Within PET-OMAD-S (machine-learned potential), Ag3Au3InSn (P-6m2) (1 + 1 superlattice) is found to have a cell volume per atom of 18 Å³/atom.